Computed values

crystal & theory & remark & fragmentation energy at 0 K [eV] \\
\hline
gas-phase dissociation AlMe2(PH3)⁻ → AlMe(PH3) + CH3⁻ & ωB97M-V//ωB97X-D3(BJ) & not checked against measurements & 2.61 \\
TeI$_2$⁻(g) → TeI⁻(g) + I(g) & ωB97M-V//ωB97X-D3(BJ) & not checked against measurements & 1.67 \\